Simulation summary

r2SCAN+rVV10 predicts that the reaction O-H* + (O)2InMe* → (O)3In* + CH4 (later ligand exchange; following O-H* + InMe3 → O-InMe2* + CH4 and then O-H* + O-InMe2* → (O)2InMe* + CH4; the grafted In is bonded to two O of the surface) on amorphous SiO2 with 4.1 OH/nm² (lateral cell area of 1.45 nm²) (remark: one patch of a glass that a learned potential made) has a zero-point correction to the activation barrier (from the start of the path) of -0.14 eV.
r2SCAN+rVV10 predicts that the etch step *ReF5 + *F → ReF6(g) (the Re is an adatom, and takes F from the terrace) on Re(0001) bearing 3.8 terrace F per nm² (A = 1.05 nm² per surface cell) has a zero-point correction to the activation barrier of -0.01 eV.
r2SCAN+rVV10 predicts that the etch step (*Ge)2(*GeH)GeH + HBr(g) → (*Ge)2(*GeH)GeBr + H2(g) (HBr replacing H) on dimerized Ge(100)-(2×1) with one terminal Ge-H bond per dimer atom (1.28 nm² slab model) has a zero-point correction to the activation barrier (from the adsorbed state) of -0.02 eV, a zero-point correction to the transition-state energy (relative to the separated reactants) of 0.00 eV, a zero-point correction to the adsorption energy before reaction of 0.02 eV and a zero-point correction to the reaction energy (from the separated reactants to the separated products) of -0.07 eV.
r2SCAN+rVV10 predicts that the reaction SiCl4(g) → SiCl3* + Cl* (dissociative adsorption) at two neighbouring atoms of a step's edge (bare Si and bare Si) on 4H-SiC(000-1) with single-bilayer steps and hydrogen passivation everywhere but the reaction site (lateral cell area of 2.62 nm²) (remark: its electronic state is in doubt) has a zero-point correction to the activation barrier (from the adsorbed state) of -0.03 eV.
r2SCAN+rVV10 gives the reaction SiH3(g) + H* → SiH4(g) (abstraction by a radical) at a surface Ge atom next to Ge on Si(001)-(2×1)-H surface (lateral cell area of 2.36 nm²) a zero-point correction to the activation barrier (from the adsorbed state) of -0.05 eV, a zero-point correction to the transition-state energy (relative to the separated reactants) of 0.00 eV, a zero-point correction to the adsorption energy before reaction of 0.05 eV and a zero-point correction to the reaction energy (from the separated reactants to the separated products) of 0.07 eV.
r2SCAN+rVV10 gives the etch step *AgCl + *Cl → AgCl2(g) (the Ag is an adatom, and takes Cl from the terrace) on Ag(111) bearing 3.5 terrace Cl per nm² (A = 1.15 nm² per surface cell) a zero-point correction to the activation barrier of 0.00 eV.
r2SCAN+rVV10 gives the reaction SiH3CH3(g) → SiH2CH3* + H* (dissociative adsorption) at facing atoms of two dimer rows (bare Si and bare Si) on clean Si(001)-2x1 (lateral cell area of 2.36 nm²) a zero-point correction to the activation barrier (from the adsorbed state) of 0.00 eV, a zero-point correction to the transition-state energy (relative to the separated reactants) of 0.03 eV and a zero-point correction to the adsorption energy before reaction of 0.03 eV.
r2SCAN+rVV10 gives the reaction Cl* + H* → HCl(g) (recombinative desorption) at neighbouring atoms of two dimers in one row (Si-Cl and Si-H) on otherwise bare Si(001)-2×1 with one Ga atom paired with the first atom in its dimer (lateral cell area of 2.36 nm²) a zero-point correction to the activation barrier of -0.09 eV and a zero-point correction to the reaction energy (to the separated products) of -0.08 eV.
r2SCAN+rVV10 predicts that the reaction O-H* + O-SiCl3* → (O)2SiCl2* + HCl (later ligand exchange; following O-H* + SiCl4 → O-SiCl3* + HCl; the grafted Si is bonded to one O of the surface) on amorphous InGaZnO4 with 6.9 OH/nm² (lateral cell area of 1.16 nm²) (remark: one patch of a glass that a learned potential made) has a zero-point correction to the activation barrier of 0.03 eV.
r2SCAN+rVV10 predicts that the etch step *RuF + *F → RuF2(g) (the Ru is an adatom, and takes F from the terrace) on Ru(0001) with 4.0 F per nm² on its terrace (1.01 nm² cell) has a zero-point correction to the activation barrier of -0.01 eV.
r2SCAN+rVV10 predicts that the reaction O-H* + Ta(NMe2)5 → O-Ta(NMe2)4* + HNMe2 (first ligand exchange) on amorphous HfO2 with 6.7 OH/nm² (lateral cell area of 1.19 nm²) (remark: a more strongly bound state lies off this path; one patch of a glass that a learned potential made) has a zero-point correction to the activation barrier (from the adsorbed state) of -0.05 eV and a zero-point correction to the adsorption energy before reaction of 0.01 eV.
r2SCAN+rVV10 gives the reaction BH3(g) → BH2* + H* (dissociative adsorption; BH2 goes to the Sb atom and H to the Si atom) at the two atoms of one dimer (bare Si and bare Sb) on clean Si(001)-2x1 (lateral cell area of 2.36 nm²) (remark: the adsorbed state is at another site) a zero-point correction to the activation barrier (from the adsorbed state) of -0.07 eV and a zero-point correction to the adsorption energy before reaction of 0.09 eV.
r2SCAN+rVV10 predicts that the reaction MoF6 → MoF5* + F* (dissociative adsorption) on bare Mo(110) (1.12 nm² cell) (remark: a structure isn't fully relaxed; other bonds change too; the path was followed in a higher electronic state; the saddle covers only a later part of the step) has a zero-point correction to the activation barrier (from the start of the path) of 0.02 eV.
r2SCAN+rVV10 predicts that the etch step *AlCl + *OH + HF(g) + HF(g) → *AlCl-F + HF(g) + H2O(g) (HF turning OH into H2O, with a second HF as the proton's relay) on chlorinated α-Al2O3(0001), with 5.1 terminal Cl and 5.1 bridging OH per nm² (1.37 nm² cell) has a zero-point correction to the activation barrier (from the adsorbed state) of -0.06 eV, a zero-point correction to the transition-state energy (relative to the separated reactants) of 0.06 eV, a zero-point correction to the co-adsorption energy of both molecules before reaction of 0.12 eV and a zero-point correction to the reaction energy (from the separated reactants to the separated products) of -0.02 eV.
r2SCAN+rVV10 gives the etch step (*N)2(*NH)SiBr + HF(g) → (*N)2SiBrF···*NH2 (HF adding across the Si-N back bond (to *NH)) on NH2/NH-terminated β-Si3N4(0001) (6.0 NH2/nm², 6.0 NH/nm²) (1.50 nm² slab model) a zero-point correction to the activation barrier (from the adsorbed state) of 0.03 eV, a zero-point correction to the transition-state energy (relative to the separated reactants) of 0.08 eV and a zero-point correction to the adsorption energy before reaction of 0.05 eV.
r2SCAN+rVV10 predicts that the reaction Si2H6(g) → SiH3* + SiH3* (dissociative adsorption) at the two atoms of one dimer (bare Ge and bare Ge) on (001)-(2×1) surface of Si0.75Ge0.25 strained to silicon (−1.0%), hydrogen-terminated away from the reaction site (lateral cell area of 2.36 nm²) (remark: one random arrangement of the alloy) has a zero-point correction to the activation barrier (from the adsorbed state) of 0.02 eV, a zero-point correction to the transition-state energy (relative to the separated reactants) of 0.04 eV, a zero-point correction to the adsorption energy before reaction of 0.02 eV and a zero-point correction to the reaction energy (from the separated reactants to the product) of 0.04 eV.